PBEsol ΔSCF on HSE06 geometries gives a Hf atom (bonded to 5 O at 1.97 to 2.11 Å; 6.0 Å from the defect's centre; 0.8 Å into the amorphous HfO2 from the interface) at interstitial H (charge +1; 1.9 Å into the amorphous Al2O3 from the interface) in a stack of amorphous HfO2 on amorphous Al2O3 (remark: atoms' shifts narrowly missed their lab check; one small model of the interface; the frozen core made Hf's shifts 21% too large in test molecules) a Hf 4f XPS peak shift toward higher binding energy from the average position inside the amorphous HfO₂ before the defect is introduced of 0.17 eV, a Hf 4f binding energy shift due to initial-state effects, relative to the line averaged over the interior of the amorphous HfO₂ before the defect is introduced of -0.03 eV and a Hf 4f final-state shift, referenced to the mean peak position in the interior of the pristine amorphous HfO₂ of 0.20 eV. HSE06 ΔSCF on HSE06+D3(BJ) geometries gives a Hf atom (bonded to 5 O at 1.93 to 2.36 Å and 1 S at 2.94 Å; 2.1 Å from the defect's centre; 1.4 Å into the amorphous HfO2 from the interface) at an O dangling bond (backed by two Hf) (charge 0; spin moment 1 μB; 1.2 Å into the amorphous HfO2 from the interface) in a stack of amorphous HfO₂/monolayer MoS₂ stack (remark: atoms' shifts narrowly missed their lab check; one small model of the interface; the mean of any spin-split line; the frozen core made Hf's shifts 21% too large in test molecules) a Hf 4f XPS peak shift toward higher binding energy from the average position inside the amorphous HfO₂ before the defect is introduced of -0.20 eV. r2SCAN ΔSCF gives the point defect Wᵢ in monoclinic HfO₂ [P2₁/c] (charge +4, atom: Hf with 7 O at 2.01 to 2.34 Å and 1 W at 2.51 Å, 2.5 Å from the defect) (remark: such values missed their lab check, which had only other elements; the ground state's spin is unsure; the frozen core may make Hf's shifts 10 to 20% too large) a Hf 4f core-level binding energy shift from the defect-free crystal of -0.19 eV, an initial-state contribution to the Hf 4f core-level shift relative to the perfect crystal of 0.16 eV and a final-state contribution to the Hf 4f core-level shift relative to the perfect crystal of -0.35 eV. PBEsol ΔSCF on HSE06 geometries predicts that a Hf atom (bonded to 6 O at 2.03 to 2.36 Å; 3.1 Å from the defect's centre; 0.5 Å into the amorphous HfO2 from the interface) at an O vacancy with added N (charge +4; spin moment 1 μB; 0.3 Å into the amorphous In2O3 from the interface) in a stack of amorphous In₂O₃ with an amorphous HfO₂ overlayer (remark: atoms' shifts narrowly missed their lab check; one small model of the interface; the mean of any spin-split line; includes a wider rearrangement of the stack; atoms move off their sites; the frozen core made Hf's shifts 21% too large in test molecules) has a Hf 4f XPS peak shift toward higher binding energy from the average position inside the amorphous HfO₂ before the defect is introduced of 0.47 eV. PBEsol ΔSCF on HSE06 geometries predicts that a Hf atom (bonded to 5 O at 1.96 to 2.17 Å; 6.1 Å from the defect's centre; 1.2 Å into the monoclinic HfO2 from the interface) at an O vacancy with added 2 H (charge +4; 0.5 Å into the amorphous SiO2 from the interface) in a stack of layer of (001)-oriented m-HfO₂ with an amorphous SiO₂ underlayer (remark: atoms' shifts narrowly missed their lab check; one small model of the interface; atoms move off their sites; the passivant doesn't stay bonded at the defect; a final state kept from drawing electrons into an empty level; the frozen core made Hf's shifts 21% too large in test molecules) has a Hf 4f BE shift vs. the same atom without the defect of 0.92 eV, a Hf 4f chemical shift due to initial-state effects, relative to the same atom in the defect-free system of 0.94 eV and a final-state component of the Hf 4f CLS vs. the same atom in the defect-free cell of -0.02 eV. HSE06 ΔSCF gives a Hf atom (bonded to 6 O at 2.02 to 2.16 Å; 2.3 Å from the defect's centre; 6.5 Å into the orthorhombic Hf0.5Zr0.5O2 from the interface) at an O vacancy (charge +2; 5.9 Å into the orthorhombic Hf0.5Zr0.5O2 from the interface) in a stack of orthorhombic Hf0.5Zr0.5O2(100) on amorphous SiO2 (remark: atoms' shifts narrowly missed their lab check; one small model of the interface; the alloy is an ordered stand-in; the frozen core made Hf's shifts 21% too large in test molecules) a Hf 4f BE shift vs. the same atom without the defect of 0.32 eV. PBEsol ΔSCF on HSE06 geometries predicts that a Hf atom (bonded to 6 O at 2.03 to 2.27 Å; 2.2 Å from the defect's centre; 3.2 Å into the amorphous HfO2 from the SiO2/HfO2 interface nearest the channel's upper face) at an O vacancy (charge +2; 2.9 Å into the amorphous HfO2 from the SiO2/HfO2 interface nearest the channel's upper face) in a stack of film of HfO₂ on SiO₂-covered Si(110) (remark: atoms' shifts narrowly missed their lab check; one small model of the interface; atoms move off their sites; the defect has rebonded away from its first site; without the defect, a final state kept from drawing electrons into an empty level; a final state kept from drawing electrons into an empty level; the frozen core made Hf's shifts 21% too large in test molecules) has a Hf 4f BE shift vs. the same atom without the defect of 0.55 eV, a Hf 4f chemical shift due to initial-state effects, relative to the same atom in the defect-free system of 0.62 eV and a final-state component of the Hf 4f CLS vs. the same atom in the defect-free cell of -0.07 eV.